compound	case	method	remark	surface-normal component of the infrared intensity per cell [km/mol]
α-cristobalite SiO2(101) with 4.9 single silanols per nm²	band of the antisymmetric N-C stretch of CH3 bonded to N (3 modes per cell) at the reacting site after the step La-O-H* + Hf(NMe2)4 → La-O-Hf(NMe2)3* + HNMe2 (earlier: LaCp3 binds at O-H and loses Cp as CpH, then H2O replaces the grafted group's Cp with OH, releasing CpH (twice)), 1.6 nm² cell	r2SCAN+rVV10	not checked against measurements; other bonds also changed, which the equation doesn't show; the product may have lower forms	34